When the orthorhombic B1 Co2 Fe1(021) surface [Pnma] is calculated with r2SCAN, the work function is 4.6 eV.
We ran PBEsol on the (021) surface of MnFe2B [Pnma] and found that its work function is 4.5 eV.
When the orthorhombic In1 Pt4 Sc3(221) surface [Pmma] is calculated with r2SCAN, the work function is 3.9 eV.
When the orthorhombic Mn6 Mo5 Si8(001) surface [Pnma] is calculated with r2SCAN, the work function is 4.5 eV.